Q: What does DFT (r2SCAN) give for W self-diffusion along the coincidence interface of W(001) with TiN(001) (matched at 8:9 surface cells, rotated by 45°, TiN strained by -0.2% and -0.2%) (remark: this method missed its lab check; an idealized interface; may depend on the cell's width)?
A: The activation energy in the easiest direction minus the bulk value is -2.13 eV.

Task: estimate the RPBE result for diffusion of Re along the fcc Ir Σ5 (310)[001] symmetric tilt GB (remark: the same calculation in r2SCAN missed its lab check; may depend on the cell's width; not relaxed in its magnetic state).
Answer: activation energy in the easiest direction minus the bulk value -2.33 eV and effective boundary activation energy with segregation, Qgb + E_seg, minus the bulk activation energy (lowest-Q direction) -2.56 eV